First-principles data

At the HSE06 on r2SCAN+rVV10 geometries level, HfO$_2$ with the antipolar Pbca structure (lattice-matched to the polar phase's (001) plane under +2% biaxial strain, in its own preferred orientation by energy) (remark: not checked against measurements) shows a ΔE relative to the polar Pca2_1 film of -14.7 meV per formula unit.